First-principles data

formula  system  theory  remark  result
monoclinic hafnium(IV) oxide  Tc replacing Hf, spin magnetic moments of 1 and 0 μB in charge states -4 and -5, respectively  HSE  one charge is never the lowest (negative U); such energies were too low in their lab check  vertical photoionization energy (electron release from charge -5) 1.48 eV
bare TiN(100) surface  reaction aniline → NHPh* + H* (by N-H scission, with the H going to the surface's N), 1.16 nm² cell  r2SCAN+rVV10  -  Bader charge of the reacting Ti atom at the transition state 1.88 e; Bader charge of the reacting H atom at the transition state 0.48 e
Ga2O3 with an amorphous structure  Ga atom (neighbours O at 1.77, 1.82, 1.87 and 1.88 Å; nearest metal Ga at 2.80 Å; 5.43 Å from the defect) at an O vacancy holding one H (charge 0; as H on metal; the missing O was bonded to 3 Ga; nearest metals Ga at 1.7 Å, Ga at 1.8 Å, Ga at 2.4 Å, Ga at 3.0 Å and Ga at 3.2 Å)  r²SCAN  a learned potential made the glass; this form is never the stable one in HSE06  net s spin on the atom (in its PAW sphere) 0.001 electrons; net p spin on the atom (in its PAW sphere) 0.002 electrons; net d spin on the atom (in its PAW sphere) 0.001 electrons
hexafluorobutadiene adsorbed on bare monoclinic ZrO2(-111)  coverage 0.75 per nm², intact  r2SCAN+rVV10  at best metastable, as a reacted form is lower in r2SCAN+rVV10  shortest bond from adsorbate F to surface Zr 2.51 Å; shortest bond from adsorbate C to surface Zr 2.46 Å; shortest bond from adsorbate C to surface O 1.33 Å; largest change in C-C bond length on adsorption 0.188 Å; largest change in C-F bond length on adsorption 0.139 Å